| crystal | symmetry | case | theory | result |
|---|---|---|---|---|
| VTi2Ta3C6 | No. 2 | neutral hydrogen interstitial (H_i), supercell size: 24 atoms, reference: pure elements | GGA-PBEsol | defect formation energy 1.13 eV |
| (100) Ir5V surface | No. 65 | 7.6 Å thick layer | vdW-DF2 | workfunction 4.81 eV |
| (11-20) ordered Hg0.2Zn0.8S0.6Te0.4 surface | No. 160 | 8.1 Å thick layer | HSE12 | computed energy band gap 2.63 eV |
| TaWN | P31m | - | optB88-vdW | DOS within ~0.2 eV of E_F 0.489 states/eV per atom |